DFT results

Formula	Symmetry	Case	Theory	Remark	Change in volume [%]
Al$_{3}$In$_{5}$Ba$_{2}$	P$\bar{4}$m2	pressurized to 2 GPa	r²SCAN	-	-3.888
cinnabar-type HgSe	P3221	at 1 GPa	r²SCAN+D3(BJ)	-	-3.560
Ni$_{12}$Pt$_{3}$Fe	P4/mmm	pressurized to 6 GPa	r²SCAN	-	-2.499
C$_{4}$H$_{12}$Cl$_{2}$CoN$_{20}$	P4nc	pressurized to 4 GPa	r²SCAN	-	-12.00
In3Ga2P4As	I-4m2	at 6 GPa	HSE	-	-7.131
BiLu$_{2}$O$_{2}$	I4/mmm	pressurized to 16 GPa	r²SCAN	-	-13.71
MgHg$_{3}$CdTe$_{5}$	R3m	pressurized to 4.5 GPa	HSE	-	-8.733
Ge3Bi2Se6	R3m	at 2 GPa	r²SCAN+rVV10	-	-5.272
Ni$_{8}$LaCaSr$_{2}$	R3m	pressurized to 4 GPa	r²SCAN	-	-3.848
Sn$_{2}$Cu$_{3}$Ag$_{3}$	R3m	pressurized to 3 GPa	r²SCAN	-	-2.666
C6H16ClN	P31c	at 1 GPa	r²SCAN+D3(BJ)	doubtful: two programs disagree under rVV10	-6.150
CaIrO$_{3}$ (calcium iridate)	P6$_{3}$22	pressurized to 6 GPa	r²SCAN	-	-4.736